First-principles data

[PBEsol on HSE06 geometries] AlN, strontium-for-aluminum substitution, charge 0, spin 1/2, about Cs symmetry, nucleus: Al with 4 N at 1.85 to 1.90 Å, 1.9 Å from the atom with the most spin, mean of 2 alike (remark: the isotropic part lacks core polarization): isotropic ²⁷Al HFCC = -17.1 MHz, axial part b of the aluminum-27 hyperfine interaction (A∥ = A_iso + 2b) = 0.42 MHz
[HSE06] corundum (Al2O3), yttrium-for-aluminum substitution paired with a gallium-for-aluminum substitution, charge +1, spin 1/2, about C1 symmetry, nucleus: Al with 6 O at 1.84 to 1.98 Å, 1.87 Å from the atom with the most spin (remark: the isotropic part lacks core polarization): isotropic ²⁷Al HFCC = -20.3 MHz, axial part b of the aluminum-27 hyperfine interaction (A∥ = A_iso + 2b) = 0.91 MHz